| crystal | space group | functional | mean atomic volume [Å³ per atom] |
|---|---|---|---|
| tetragonal SrInN | P4/nmm | rev-vdW-DF2 | 21.2 |